Calculated properties

## ordered Hf0.75Ti0.25Au (#42)
hybrid DFT (HSE06) results
V/N: 18.9 Å³/atom